DFT results

RPBE//r2SCAN+rVV10 gives the reaction SiH4(g) → SiH3* + H* (dissociative adsorption) at the two atoms of one dimer (bare Si and bare Si) on clean Si(001)-2×1, calculated in a cell of four dimers (1.18 nm² supercell) (remark: r2SCAN+rVV10 missed its lab check on barriers) a ΔE‡ (from the adsorbed state) of 0.27 eV, an ETS − E(separated reactants) of 0.28 eV and a reverse barrier height Eb,rev of 1.94 eV.